Computed values

formula, case, theory, remark, calculated band gap at Γ for a periodic sheet of 96 atoms [eV]
single Se atom on free-standing 1L h-BN with a 21.8° 5–7 tilt grain boundary and B–B bonds, "defect relaxes to a structure with nonequivalent sides, one referred to as upper, at the TS for threading through", HSE06-D3(BJ) on r²SCAN+rVV10 geometries, bonds of the sheet break open; the gap may be that of the cell's other boundary, 3.62